{"compound": "ordered Sr0.5Ca0.5SnO3", "space_group": "P4/mmm, no. 123", "method": "DFT (PBEsol)", "electron effective mass [m_e]": 0.21}
{"compound": "cubic Laves phase SrIr2", "method": "DFT (PBEsol)", "density [g/cm^3]": 14.02, "average nearest-neighbour interatomic distance [Å]": 2.859, "lattice parameter a [Å]": 7.648, "mean distance between the iridium site and the 6 closest atoms [Å]": 2.704, "observed": "a = 7.7 Å (C15)"}
{"compound": "MoSSe", "space_group": "P-6m2", "method": "PBE+D3(BJ)", "atomic volume [A^3/atom]": 18.4}
{"compound": "NiAs-type aluminum arsenide", "space_group": "P6_3/mmc, no. 194", "method": "GFN1-xTB (tight binding)", "remark": "doubtful: it relaxed to a cell whose proportions differ from the given one's by over 8%", "total energy per atom referenced to the wurtzite (B4) structure [meV per atom]": -42.81}